DFT results

When AgCu$_{2}$TeSe (P2$_{1}$/m) is calculated with r²SCAN, the product of resistivity and electron mean free path along the least favourable axis is 83.5 ×10⁻¹⁶ Ω m².
We ran r²SCAN on Y$_{2}$Ir$_{3}$CuP$_{4}$ (P$\bar{4}$m2) and found that its product of resistivity and electron mean free path along the least favourable axis is 43.8 ×10⁻¹⁶ Ω m².
When CaAu5In (I-4m2) is calculated with r²SCAN, the product of resistivity and electron mean free path along the least favourable axis is 20.0 ×10⁻¹⁶ Ω m².
We ran r²SCAN on HfTa5Mo4 (P4/mmm) and found that its product of resistivity and electron mean free path along the least favourable axis is 19.3 ×10⁻¹⁶ Ω m².
When Sr2Ag3Al (Cm) is calculated with r²SCAN, the product of resistivity and electron mean free path along the least favourable axis is 31.3 ×10⁻¹⁶ Ω m².
We ran r2SCAN+rVV10 on AuNb4Te8 (R-3m) and found that its product of resistivity and electron mean free path along the least favourable axis is 73.4 ×10⁻¹⁶ Ω m² and its spin polarization P of the electric current is -27 %.
We ran r²SCAN on Ti$_{3}$B$_{4}$ (Immm) and found that its product of resistivity and electron mean free path along the least favourable axis is 21.4 ×10⁻¹⁶ Ω m².
When CeMg$_{2}$Si$_{2}$ (P4/mmm) is calculated with r²SCAN, the product of resistivity and electron mean free path along the least favourable axis is 56.0 ×10⁻¹⁶ Ω m².
We ran r2SCAN+rVV10 on SbSe$_{2}$ (P$\bar{3}$m1) and found that its product of resistivity and electron mean free path along the least favourable axis is 27.9 ×10⁻¹⁶ Ω m².
When Ca$_{2}$Y$_{3}$Pt$_{4}$ (P2$_{1}$/c) is calculated with r²SCAN, the product of resistivity and electron mean free path along the least favourable axis is 39.8 ×10⁻¹⁶ Ω m².
We ran r²SCAN on Y$_{3}$Mg$_{3}$Ir$_{2}$Cu (P$\bar{6}$2m) and found that its product of resistivity and electron mean free path along the least favourable axis is 30.1 ×10⁻¹⁶ Ω m².
When YZrSi2 (Amm2) is calculated with r²SCAN, the product of resistivity and electron mean free path along the least favourable axis is 39.0 ×10⁻¹⁶ Ω m².
We ran r²SCAN on Sc$_{2}$Ti$_{2}$Ge$_{2}$C (I4/mmm) and found that its product of resistivity and electron mean free path along the least favourable axis is 31.7 ×10⁻¹⁶ Ω m² and its spin polarization P of the electric current is 23 %.
When MnAu$_{2}$ (Cmcm) is calculated with r²SCAN, the product of resistivity and electron mean free path along the least favourable axis is 20.3 ×10⁻¹⁶ Ω m².
When Sr2Cu3Ge5 (Ibam) is calculated with r²SCAN, the product of resistivity and electron mean free path along the least favourable axis is 35.4 ×10⁻¹⁶ Ω m².
We ran r²SCAN on Ca$_{6}$AuIn$_{2}$ (P4$_{2}$/mnm) and found that its product of resistivity and electron mean free path along the least favourable axis is 89.3 ×10⁻¹⁶ Ω m².